DFT results

* Au5Ga2Bi2 [No. 2]: DFT-r2SCAN electrons per atom (filled shells, Au 5d) 9.6, band centre from the Fermi level (filled shells, Au 5d) -4.84 eV, electrons per atom (filled shells, Ga 4s) 1.4, band centre from the Fermi level (filled shells, Ga 4s) -6.75 eV, electrons per atom (filled shells, Ga 4p) 2.4, band centre from the Fermi level (filled shells, Ga 4p) -3.85 eV
* τ1-Fe3Al3Si2: DFT-r2SCAN elastic constant (C45) -1.4 GPa, elastic constant (C46) -11.1 GPa, elastic constant (C56) 1.1 GPa
* CaAtCl [No. 12]: r²SCAN+rVV10 electron mass within layers 0.95 m_e, electron density of states mass 2.7 m_e, effective density of conduction states at 300 K 1.1e+20 per cm³, distance to the next conduction band 0.01 eV, hole mass 1.0 m_e, hole mass within layers 0.70 m_e
* YCoRh2Ga4 [No. 166]: DFT-r2SCAN log moment slope with log volume 3.39, hydrostatic bulk modulus 118 GPa